Calculated properties

amorphous HfO2 with 6.7 OH per nm², reaction O-H* + HfCp(NMe2)3 → O-Hf(C5H5)(NMe2)2* + HNMe2 (HfCp(NMe2)3 = (cyclopentadienyl)tris(dimethylamido)hafnium) at a full inhibitor layer of acetic acid (bound by AcOH + OH* → C2H3O2* + H2O; 6.7 per nm²), less one molecule per cell,, 1.19 nm² cell, gas at 10 Pa
functional: transition-state theory on ωB97M-V//r2SCAN+rVV10
remark: not checked against measurements; a surface atom is drawn up, over an unknown barrier; from a constrained structure, not a true saddle; one patch of a glass that a learned potential made; other bonds change too; the separated products may be too high; the top may be a constrained point on the way into the layer; with estimated vibrations
log10 of the site-normalized net reaction rate in s⁻¹ at 150 °C, with competing channels neglected: -27.7
log10 of the site-normalized net reaction rate in s⁻¹ at 250 °C, with competing channels neglected: -23.8
log10 of the site-normalized net reaction rate in s⁻¹ at 350 °C, with competing channels neglected: -21.1

Ru(0001), with a quarter layer of O in hcp hollows (2×2), reaction H2 → H* + H* (with one H going to the surface's O), 1.01 nm² cell
functional: r2SCAN+rVV10
remark: this method missed its lab check on barriers
activation barrier relative to the adsorbed state: 1.27 eV
apparent activation energy relative to the separated reactants: 0.56 eV